Computed values

| compound | symmetry | case | functional | remark | result |
|---|---|---|---|---|---|
| Hf3TaNb2C6 | C2/m | - | r2SCAN meta-GGA | - | heat of formation -0.95 eV atom⁻¹ |
| Hf2Zr2NbS10 | P3m1 | neutral S vacancy (site 1 of 10), 45-atom cell | OFR2 | - | density of states N(E) averaged over approximately EF ± 0.4 eV 0.352 states/eV per atom |
| AgSbSe | Pnma | (010)-oriented surface, 4.3 Å film | MS-B86bl | doubtful: it includes the strain energy of another functional's geometry | surface energy σ 0.20 J m-2 |
| LiTlSe2 | I-42d | (110)-oriented surface, 10.5 Å film | r2SCAN meta-GGA | - | surface energy σ 0.36 J m-2 |
| Ti4TaRu | C2/m | (010) surface, 4.5 Å film | r2SCAN meta-GGA | - | average nearest-neighbor distance 2.490 Å; distance between the top and bottom atomic planes of the slab 2.307 Å; minimum distance between any two atoms 2.393 Å |
| MgCd3Te4 | P-43m | Bi substituting for Te, 1 in 16 | r2SCAN meta-GGA | - | calculated maximum bandgap in the neighbourhood of the Fermi energy 1.171 eV; calculated energy of the lowest unoccupied state relative to the highest occupied state 0.000 eV |
| Sr2CaGa2Ge2 | Immm | (010)-oriented surface, 11.6 Å film | GGA-PBEsol | - | electron work function 3.42 eV |
| La2YO3 | P-3m1 | neutral Y vacancy, 24-atom cell, from the pure elements | MACE-MPA-0 (machine-learned potential) | - | formation energy E_f 1.68 eV |
| Ru2Al3 | I4/mmm | platinum-for-ruthenium substitution, 1 in 10 | BLYP | doubtful: it includes the strain energy of another functional's geometry | energy of substitution -0.67 eV |
| Y2Ni2Se | R-3m | - | GGA-PBEsol | - | heat of formation -0.99 eV atom⁻¹ |
| NiAgCu2In2 | P3m1 | (11-20)-oriented surface, 4.4 Å film | HSE06 hybrid DFT | doubtful: it includes the strain energy of another functional's geometry | surface energy σ 0.91 J m-2 |
| ScGaAlN3 | Cmc2_1 | neutral antisite scandium on the aluminum sublattice, 24-atom cell, from the pure elements | PET-MAD-S 1.6 (machine-learned potential) | - | formation energy E_f -0.18 eV |